Simulation summary

RPBE gives a 4-atom tungsten nucleus on clean θ-TaN(0001) (Ta-terminated) (lowest form found, unreacted with the surface) (remark: the same calculation in r2SCAN+rVV10 missed its lab check) a binding energy per atom against isolated adatoms (positive if bound) of 0.65 eV, an energy to detach one atom as an isolated adatom of 1.17 eV, an energy per atom relative to the bulk metal of 1.02 eV, a binding energy per atom against free atoms (positive if bound) of 6.64 eV and an energy to split into adsorbed clusters of 2 and 2 atoms of 0.93 eV.